First-principles data

r2SCAN+U gives MnGeBO5 (P21/m) a volume of 10 Å³/atom.

r²SCAN gives Ti4C (R3m) a formation energy of -0.4 eV/atom.

r²SCAN gives BaCaSn2Sb4 (Cmme) a theoretical band gap of 0.0 eV.

HSE gives Mn3SiO8 (No. 12) a magnetic moment of 0.0 μB/atom.

r²SCAN gives YBa3N3 (No. 12) a volume of 23 Å³/atom.

r2SCAN+rVV10 gives CuP (No. 14) (no spin) a formation energy of 0.0 eV/atom.

r²SCAN gives Tb4Nd2O9 (No. 12) a volume of 15 Å³/atom.

r²SCAN predicts that Ca4SrSi2 (No. 129) has a density of 2.21 g/cm³, an energy above competing phases of 118 meV/atom, a cohesive energy of 3.13 eV/atom and a states at Fermi level of 0.19 per eV per atom.

r2SCAN+U+rVV10 gives spinel Cu2GeO4 (No. 141) a shear modulus of 64 GPa and a Young's modulus of 166 GPa.

r2SCAN+rVV10 predicts that PtRuP4 (No. 4) has a shear modulus of 125 GPa and a Young's modulus of 308 GPa.

r²SCAN gives TlTe2 (R-3m) a formation energy of -0.1 eV/atom.

r²SCAN gives CuFe16Ti4Hf3 (No. 215) a volume of 14 Å³/atom.

r²SCAN predicts that RhCo3La4Ge4 (No. 111) has a largest atomic moment of 1.54 μB, a magnetisation of 0.04 T, a size of the spin polarisation at Fermi level of 7 % and a lead of parallel spins over the best other order of -25 meV per magnetic atom.

derived from the RPA on a second structure type (on r2SCAN's orbitals) predicts that CaNaSb (No. 62) has an absolute RPA energy difference from the ZrBeSi-type form of 11 meV per atom.

r2SCAN+U predicts that TiNi2BaO6 (No. 2) (remark: the magnetic order is undecided) has a largest atomic moment of 1.66 μB, a magnetisation of 0.05 T and a lead of parallel spins over the best other order of -47 meV per magnetic atom.

r²SCAN gives SiB2P2 (No. 109) a bulk modulus of 148 GPa.

r²SCAN gives Pd5V (No. 123) a formation energy of -0.2 eV/atom.

GGA-PBEsol gives a Zr3O(22-41) slab (No. 191) a work function of 3.1 eV.

r²SCAN predicts that the (01-12) surface of Ba3Sc4O9 (R-3) has a surface energy of 0.9 J/m2.

r²SCAN predicts that yttrium chromate(V) (No. 141) has a magnetic moment of 0.2 μB/atom.

r²SCAN gives W2CuO6 (No. 71) a formation energy of -2.0 eV/atom.

r2SCAN+rVV10 predicts that Au3W2P5 (No. 31) has a magnetic moment of 0.0 μB/atom.

r²SCAN predicts that NiKO2 (No. 12) has a largest atomic moment of 0.85 μB, a magnetisation of 0.00 T and a lead of parallel spins over the best other order of -1 meV per magnetic atom.

HSE predicts that LiBaSr2Sc2GaAs2O5 (Cmme) has a theoretical band gap of 2.0 eV.